Calculated properties

With DFT-PBEsol, we obtain for MnTaRb₂F₆ (Fm-3m) a softest optical mode frequency at q = 0 (negative if unstable) of 42.41 1/cm.
Calculations on HfS (I41md) with BLYP yield a softest optical mode frequency at q = 0 (negative if unstable) of 111.2 1/cm.
With PET-OMat-S (machine-learned potential), we obtain for GaCd₂LiS₄ (I-42m) ((001)-plane biaxial strain: +3%, cell clamped out of plane) a softest optical mode frequency at q = 0 (negative if unstable) of 63.47 1/cm.
With DFT (r2SCAN), we obtain for In₄AuPd₂ (C2/m) (remark: doubtful: the k-mesh, or the interpolation on it, may be too coarse) a softest optical mode frequency at q = 0 (negative if unstable) of 62.54 1/cm.
With HSE06+D3(BJ), we obtain for HfTi4S4Se6 (P3m1) a softest optical mode frequency at q = 0 (negative if unstable) of 20.04 1/cm.
Calculations on AgTeO (P1) with DFT (r2SCAN) yield a softest optical mode frequency at q = 0 (negative if unstable) of 35.33 1/cm, a ⟨ε∞⟩ of 8.246 and an orientationally averaged refractive index in the long-wavelength limit of 2.872.
Calculations on Mg₄RbSb₃ (P4/mmm) with PET-OMat-S (machine-learned potential) yield a softest optical mode frequency at q = 0 (negative if unstable) of 32.81 1/cm, a direction-averaged lattice contribution to the thermal conductivity at room temperature of 1.024 W m-1 K-1, a lattice contribution to the thermal conductivity normal to the c axis at room temperature of 1.383 W m-1 K-1, a lattice contribution to the c-axis thermal conductivity at room temperature of 0.304 W m-1 K-1 and an orientation-averaged phonon thermal conductivity at room temperature for isotopically pure material of 1.057 W m-1 K-1.
Calculations on ZnPdYGe₂ (I-4m2) with DFT-PBEsol yield a softest optical mode frequency at q = 0 (negative if unstable) of 52.63 1/cm.
With hybrid DFT (HSE06), we obtain for La2P (Pnnm) a softest optical mode frequency at q = 0 (negative if unstable) of 45.60 1/cm.
With DFT (r2SCAN), we obtain for CrSnO2 (P63/mmc) (+0.75% biaxial strain in the (11-20) plane) a softest optical mode frequency at q = 0 (negative if unstable) of 41.83 1/cm.
Calculations on SnPbGe2Si8 (P1) with PET-OMat-S (machine-learned potential) yield a softest optical mode frequency at q = 0 (negative if unstable) of 53.67 1/cm.
Calculations on AlIn₅As₂Sb₄ (P3m1) ((0001)-plane biaxial strain: +2%, cell clamped out of plane) with MACE-MPA-0 (machine-learned potential) yield a softest optical mode frequency at q = 0 (negative if unstable) of 22.67 1/cm.
With DFT-PBEsol, we obtain for CdLiCsS₂ (I-4m2) a softest optical mode frequency at q = 0 (negative if unstable) of 50.88 1/cm, a ⟨ε∞⟩ of 4.749, an orientationally averaged refractive index in the long-wavelength limit of 2.179 and an optical anisotropy Δn (ne − no) of -0.141.
With CHGNet 0.3.0 (machine-learned potential), we obtain for Au₂Pt (C2/m) (uniaxial strain ε = -2.4% along [100]) a softest optical mode frequency at q = 0 (negative if unstable) of 27.23 1/cm.
Calculations on NbSr₂O₄ (I4/mmm) (at 20 GPa) with HISS yield a softest optical mode frequency at q = 0 (negative if unstable) of 131.1 1/cm.
Calculations on Ti₂CSi (P6₃/mmc) (+1% (0001) biaxial strain) with HISS yield a softest optical mode frequency at q = 0 (negative if unstable) of 126.3 1/cm.
With DFT-PBEsol, we obtain for BaAgAl6 (P4/mmm) a softest optical mode frequency at q = 0 (negative if unstable) of 53.54 1/cm, a phonon-limited basal-plane resistivity at room temperature of 14.38 μΩ-cm, a c-axis resistivity due to electron-phonon scattering at room temperature of 37.25 μΩ-cm, a λ of 0.314 and an electron mean free path at room temperature of 12.23 nm.
With DFT (r2SCAN), we obtain for Sn2Ge3Se6 (C2) a softest optical mode frequency at q = 0 (negative if unstable) of -53.03 1/cm.
Calculations on Bi₂O₂Te (I4/mmm) (-1.6% (110) biaxial strain) with DFT (r2SCAN) yield a softest optical mode frequency at q = 0 (negative if unstable) of 26.50 1/cm.
Calculations on Ga2Al4PNAs4 (Cm) (+4.5% shear strain between [001] and [010]) with hybrid DFT (HSE06) yield a softest optical mode frequency at q = 0 (negative if unstable) of 80.97 1/cm.
Calculations on Cu2CdPbS2Se2 (C2) (+3.6% shear strain between [010] and [100]) with DFT (r2SCAN) yield a softest optical mode frequency at q = 0 (negative if unstable) of 54.26 1/cm.
With DFT-PBEsol, we obtain for InNaTe₂ (P-4m2) a softest optical mode frequency at q = 0 (negative if unstable) of 30.28 1/cm.
With PET-OMat-S (machine-learned potential), we obtain for TiCd₂Se₂S₂ (Fmm2) a softest optical mode frequency at q = 0 (negative if unstable) of 43.07 1/cm.
Calculations on TaSi₂ (Fddd) with DFT-PBEsol yield a softest optical mode frequency at q = 0 (negative if unstable) of 144.8 1/cm.
Calculations on In₂Pt (Fm-3m) with SOGGA yield a softest optical mode frequency at q = 0 (negative if unstable) of 142.0 1/cm.
With MACE-MPA-0 (machine-learned potential), we obtain for Rb2YScS4 (P2/m) a softest optical mode frequency at q = 0 (negative if unstable) of 59.63 1/cm.
With DFT-PBEsol, we obtain for chalcopyrite GaCuS₂ (I-42d) (uniaxial strain ε = -3% along [110]) a softest optical mode frequency at q = 0 (negative if unstable) of 83.35 1/cm.
Calculations on VW₃Se₄Te₄ (Pmm2) with rVV10 yield a softest optical mode frequency at q = 0 (negative if unstable) of 19.68 1/cm.
With PET-MAD-S 1.6 (machine-learned potential), we obtain for Ti3Pd5 (P4/mmm) (+0.8% biaxial strain in the (110) plane) a softest optical mode frequency at q = 0 (negative if unstable) of 59.41 1/cm.
Calculations on KCsH₂I₄ (I422) (at 1.5 GPa) with DFT-PBEsol yield a softest optical mode frequency at q = 0 (negative if unstable) of 11.64 1/cm.
With rVV10, we obtain for CoC₂N₂S₂ (C2/m) (at 1 GPa) (remark: doubtful) a softest optical mode frequency at q = 0 (negative if unstable) of 70.90 1/cm.
With DFT-PBEsol, we obtain for InScLaN₃ (P2/m) a softest optical mode frequency at q = 0 (negative if unstable) of -274.8 1/cm.